* GaIrO4 in I41md: r²SCAN, with independent particles film's extinction coefficient k at 193 nm 1.24, film's refractive index n at 193 nm 2.41, thickness for an optical density of 3 at 193 nm 83 nm
* Lu$_2$Mn$_2$O$_7$ in Fd$\bar{3}$m, #227: r²SCAN+U with the gap of HSE06, with independent particles film's extinction coefficient k at 193 nm 1.15, film's refractive index n at 193 nm 1.76
* Na$_5$Gd$_4$Si$_4$O$_{16}$F in I$\bar{4}$, #82: r²SCAN with the gap of HSE06, with independent particles film's extinction coefficient k at 193 nm 0.02, film's refractive index n at 193 nm 2.00
* LaNi5In in P63/mmc: r²SCAN, with independent particles film's extinction coefficient k at 193 nm 1.90, film's refractive index n at 193 nm 1.10, thickness for an optical density of 3 at 193 nm 59 nm
* PrZnGa in P63/mmc: r²SCAN, with independent particles film's extinction coefficient k at 193 nm 2.23, film's refractive index n at 193 nm 1.03
* Sc3ZnO in Pm-3m: r²SCAN, with independent particles film's extinction coefficient k at 193 nm 1.71, film's refractive index n at 193 nm 0.83
* PtAg$_7$ in Fm$\bar{3}$m, #225: r²SCAN, with independent particles film's extinction coefficient k at 193 nm 1.28, film's refractive index n at 193 nm 1.18, thickness for an optical density of 3 at 193 nm 86 nm
* CaGdPd$_2$As$_2$ in P6$_3$/mmc, #194: r²SCAN, with independent particles film's extinction coefficient k at 193 nm 1.58, film's refractive index n at 193 nm 1.64, thickness for an optical density of 3 at 193 nm 68 nm
* CdSnAsP in I2$_1$2$_1$2$_1$, #24: r²SCAN with the gap of HSE06, with independent particles film's extinction coefficient k at 193 nm 2.41, film's refractive index n at 193 nm 1.48
* Ca$_5$Ge$_2$Bi in I4/mcm, #140: r²SCAN, with independent particles film's extinction coefficient k at 193 nm 1.65, film's refractive index n at 193 nm 1.08
* half-Heusler MgCuSn: r²SCAN, with independent particles film's extinction coefficient k at 193 nm 1.84, film's refractive index n at 193 nm 0.72
* β′-LiNiPO$_4$: r²SCAN+U with the gap of HSE06, with independent particles film's extinction coefficient k at 193 nm 0.25, film's refractive index n at 193 nm 1.91
* Ti$_4$MoC$_4$N in R$\bar{3}$m, #166: r²SCAN, with independent particles film's extinction coefficient k at 193 nm 2.24, film's refractive index n at 193 nm 2.04, thickness for an optical density of 3 at 193 nm 47 nm
* Ba2GdO4 in I4/mmm: r²SCAN, with independent particles film's extinction coefficient k at 193 nm 0.88, film's refractive index n at 193 nm 2.29, thickness for an optical density of 3 at 193 nm 119 nm
* In$_3$GaBi$_4$ in P$\bar{4}$3m, #215: r²SCAN, with independent particles film's extinction coefficient k at 193 nm 1.98, film's refractive index n at 193 nm 0.63
* Ca3Ti2O7 in Cmcm: r²SCAN with the gap of HSE06, with independent particles film's extinction coefficient k at 193 nm 1.24, film's refractive index n at 193 nm 1.89